Computed values

PET-OMat-S (machine-learned potential) gives neutral antisite Mg on the Se sublattice (site 2 of 4) in Cd₃Mg₃Se₄Te₂ in P3m1, trigonal (48-atom supercell, elemental reference states) an E_form of 4.43 eV.
PBEsol predicts that the AgRu (112̄0) surface in R3̄m, rhombohedral (film thickness 8.1 Å) has a density of electronic states g(E) within roughly 0.2 eV on either side of the Fermi level of 1.261 states/eV per atom.
PBEsol predicts that a neutral Cu-on-Te antisite in Cu3ZnTe4 in P-43m (32-atom cell) has a density of electronic states g(E) within roughly 0.4 eV on either side of the Fermi level of 0.586 states/eV per atom.
r2SCAN+rVV10 predicts that a neutral Ge interstitial in GeMn₄S₈ in R3̄m, rhombohedral (calculated in a cell of 26 atoms) has a density of electronic states g(E) within roughly 0.4 eV on either side of the Fermi level of 0.322 states/eV per atom, a spin polarization around the Fermi energy of 86.41 %, a total magnetization of the cell of 30.05 μB and a largest local magnetic moment (spin contribution) of 4.107 μB.
r²SCAN predicts that CN₂Nb₂Ti in I4/mmm, tetragonal has a ΔH_f of -1.21 eV atom⁻¹.
r2SCAN+D3(BJ) predicts that a 2D slab of Mo₂Se₃Te₃W in Cm, monoclinic (1L) (remark: doubtful) has a CBM depth below vacuum of 3.64 eV.
PBEsol+DMFT predicts that As₂CrMoP₂ in Cm, monoclinic has a maximum dynamically screened moment of a d shell in the paramagnetic state of 0.320 μB, a max. d-shell μ_inst of 1.949 μB and a quasiparticle mass enhancement of 1.228.
HISS predicts that the (110) surface of Ga2Si2O7 in C2/m (4.8 Å film) has a CBM depth below vacuum of 3.75 eV.
PET-OMat-S (machine-learned potential) gives Ti substituting for Fe in KFeSe2 in C2/c (1 in 8) a ΔE_sub of -2.61 eV.
HSE06 gives a (100) slab of LaP₂PdRh (ca. 8 Å thick, in the ordered crystal's own setting, outermost La sites occupied by Y) a density of electronic states g(E) within roughly 0.2 eV on either side of the Fermi level of 0.450 states/eV per atom.
r²SCAN predicts that P-site S (next to 1 Al, 1 Ga and 2 In) in Al₂Ga₃In₃P₈ in Pmm2, orthorhombic (substitution level 1/16) has a unit-cell parameter a of 3.963 Å, a cell length b of 8.034 Å, a lattice parameter c of 11.24 Å, an average distance from the impurity site to the 4 nearest atoms of 2.533 Å and a volume change per atom of 0.393 %.
PBEsol gives Ti-site Mn in AlPtRuTi in P4mm, tetragonal (substitution level 1/8) a unit-cell parameter a of 3.114 Å, a lattice parameter c of 5.847 Å, an average distance from the impurity site to the 14 nearest atoms of 2.820 Å and a volume change per atom of -0.550 %.
PBEsol predicts that AlAu₂Ca in Cmcm, orthorhombic has a density of electronic states g(E) within roughly 0.4 eV on either side of the Fermi level of 0.378 states/eV per atom.
r²SCAN gives F₃O₃V₂ in P1, triclinic a unit-cell parameter a of 5.180 Å, a cell length b of 5.233 Å and a lattice parameter c of 8.902 Å.
r²SCAN predicts that the Co₂O₇P₂ (110) surface in C2/m, monoclinic (film thickness 10.0 Å) has an E_vac − E_VBM of 6.29 eV.
PBEsol gives Si-site Sb (site 3 of 9) in ordered Sn₀.₂₅Si₀.₇₅ in P3m1, trigonal (substitution level 1/27) a density of electronic states g(E) within roughly 0.4 eV on either side of the Fermi level of 0.189 states/eV per atom.
optB88-vdW gives the B2 AlOs (110) surface (film thickness 12.7 Å) a work function of 5.15 eV.
SevenNet-l3i5 (machine-learned potential) predicts that Ni substituting for Rh in Mg5RhAg in P4/mmm (1 in 4) has a ΔE_sub of 1.00 eV.
PBEsol+DMFT predicts that Co₃HgZn₂Zr₃ in Amm2, orthorhombic has a maximum dynamically screened moment of a d shell in the paramagnetic state of 0.291 μB, a max. d-shell μ_inst of 1.421 μB and a quasiparticle mass enhancement of 1.280.
r²SCAN predicts that F₃Na in R3̄m, rhombohedral has a ΔH_f of -1.50 eV atom⁻¹.
r²SCAN gives Hf-site Zr (12-fold site) in As₂GeHf₆ in P31m, trigonal (substitution level 1/18) a density of electronic states g(E) within roughly 0.4 eV on either side of the Fermi level of 0.404 states/eV per atom.
HSE06 predicts that the (001) surface of Tl2CdGeSe4 in I-42m (16.7 Å film) has a CBM depth below vacuum of 5.39 eV.
TM gives Ti3Mo3Al2 in R32 a density of electronic states g(E) within roughly 0.2 eV on either side of the Fermi level of 1.139 states/eV per atom.
r2SCAN+D3(BJ)+SOC gives CaCuGa₂Pt in I4̄m2, tetragonal a density of electronic states g(E) within roughly 0.4 eV on either side of the Fermi level of 0.441 states/eV per atom.
SevenNet-0 (machine-learned potential) predicts that neutral antisite Cu on the Sc sublattice in CuMg₂Sc in P4mm, tetragonal (32-atom supercell, elemental reference states) has an E_form of 0.82 eV.
AK13 predicts that neutral antisite Na on the Ni sublattice in Na₂NiO₄Sn in P2/m, monoclinic (calculated in a cell of 32 atoms) has a total magnetization of the cell of 5 μB and a largest local magnetic moment (spin contribution) of 1.462 μB.
PBEsol predicts that a neutral interstitial H atom in IrMoTiZr in F4̄3m, cubic (32-atom supercell, elemental reference states) has an E_form of -0.18 eV.
PBEsol+D3(BJ) gives BaGa₆Zn₂ in P4/mmm, tetragonal (remark: doubtful) a density of electronic states g(E) within roughly 0.4 eV on either side of the Fermi level of 0.348 states/eV per atom.
LDA gives Ir-site Fe in Ir₃Mo₂Rh₃ in P6̄m2, hexagonal (substitution level 1/9) a density of electronic states g(E) within roughly 0.4 eV on either side of the Fermi level of 0.747 states/eV per atom, a spin polarization around the Fermi energy of 1.38 %, a total magnetization of the cell of 0.866 μB and a largest local magnetic moment (spin contribution) of 1.218 μB.
PBEsol predicts that Mn substituting for Ir in NiAs-type IrSn in P63/mmc (16.7% Mn) has a density of electronic states g(E) within roughly 0.4 eV on either side of the Fermi level of 0.545 states/eV per atom, a spin polarization around the Fermi energy of -21.32 %, a total magnetization of the cell of 3.393 μB and a largest local magnetic moment (spin contribution) of 3.334 μB.
HSE06 gives the GdOs₂Si₂ (100) surface in I4/mmm, tetragonal (film thickness 4.1 Å) a density of electronic states g(E) within roughly 0.2 eV on either side of the Fermi level of 0.389 states/eV per atom and a spin polarization around the Fermi energy of 33.20 %.
MACE-MPA-0 (machine-learned potential) predicts that Ti-site Co in Au₄Ti in C2/m, monoclinic (substitution level 1/6) has a ΔE_sub of 2.30 eV.